First-principles data

Crystal, Space group, System, Method, Remark, Result, experiment
tetragonal InN2Y, P4/nmm, under uniaxial strain of -1.6% in the [110] direction, PET-MAD-S 1.6+D3(BJ) (machine-learned potential), -, average volume per atom 13.4 Å3/atom, -
SnPtS2Se2, -, "sheet, +2% uniaxial strain in its plane, at right angles to a shortest lattice vector", LDA, doubtful, VBM depth below vacuum 5.62 eV, -
Sn3Ge2SiN8, Pm, +1.5% uniaxial strain along [100], PBEsol, -, calculated smallest valence-to-conduction band gap at the same k-point 0.788 eV, -
orthorhombic Ag5NiSn2, Pmm2, -, LDA, -, average volume per atom 16.6 Å3/atom, -
MoReS4, P-6m2, -, LDA, doubtful: it includes the strain energy of another functional's geometry, formation enthalpy -0.76 eV per atom, -
cubic TeZn, F-43m, "under biaxial strain of -3% in the (110) plane, other dimensions fixed", PBE, -, wavenumber of the lowest-lying optical phonon at the Brillouin zone centre (negative if imaginary) 185.0 1/cm, -
hexagonal NSc, P63mc, at the lattice parameters of InN, PET-OMat-S+D3(BJ) (machine-learned potential), -, C44 57.97 GPa; Poisson's ratio (Voigt–Reuss–Hill average) 0.275; longitudinal wave speed cL in a polycrystal 7.309 km s⁻¹; transverse acoustic velocity vT in polycrystalline form 4.072 km s⁻¹; Debye temperature from elastic constants 538.6 K, unstrained NSc (Fm-3m): Debye temperature = 721 K
rhombohedral AlO3Y, R32, -, PBE, doubtful, orientationally averaged effective hole mass (harmonic average) 1.721 m₀, -
trigonal AlAs4GaIn2, P3m1, external pressure of 6 GPa, PBEsol, -, volume change -7.714 %, -
tetragonal MnO6Pb2Zr, P4mm, -, PBE+U, -, average volume per atom 13.6 Å3/atom, -
In2TeS, Ama2, at 6 GPa, LDA, -, maximum first-shell bond length around indium 3.998 Å; volume change -13.25 %, -
orthorhombic N2O3Zr3, Cmc21, -2.25% biaxial strain parallel to (001), AM05, -, calculated band gap Eg 2.74 eV, -